Simulation summary

Task: estimate the PBEsol+DMFT result for the (001) surface of Ti5MnIr6 (space group P2/m) (6.6 Å film) (remark: not the ground state).
Answer: largest lasting magnetic moment of any d shell in the paramagnetic regime 3.447 μB and maximum short-time (τ = 0) d-shell moment 3.634 μB

Q: What does r2SCAN+rVV10 give for a (010)-oriented surface of SrTa2O6 (strontium metatantalate) (space group C2/m) (5.8-Å-thick slab)?
A: The E_surf is 1.17 J/m^2.